Q: What does DFT-PBEsol give for Sn₂Mo₃Ge₅ (#119)?
A: The density of electronic states g(E) within roughly 0.2 eV on either side of the Fermi level is 0.803 states/eV per atom.